ZnHfN2 [P3m1, no. 156] (uniaxially strained by +3% along [0001]) was studied in rMS-RPBEl, where its mean atomic volume equals 12 A^3/atom.

Within PET-OMat-S (machine-learned potential), MgCu2SiTe4 [I-42m] is found to have a mean atomic volume of 28 A^3/atom.

Within MS1, TiTaCo2Si2 [Amm2, no. 38] (-1.2% isotropic strain within the (010) plane) is found to have a mean atomic volume of 13 A^3/atom.

Within rVV10, ScInS3 [P2_1/m, no. 11] (uniaxially strained by -0.75% along [010]) is found to have a mean atomic volume of 25 A^3/atom.

LaRh2Si2N [I4/mmm, no. 139] was studied in LDA, where its mean atomic volume equals 15 A^3/atom.

Within HISS, BaGa [R-3m] (-1.5% uniaxial strain along [11-20]) is found to have a mean atomic volume of 39 A^3/atom.

Sn2SeS3 [R-3m, no. 166] was studied in MACE-MPA-0 (machine-learned potential), where its mean atomic volume equals 25 A^3/atom.

Within r²SCAN+SOC, V7Ru [Im-3m, no. 229] is found to have a mean atomic volume of 13 A^3/atom.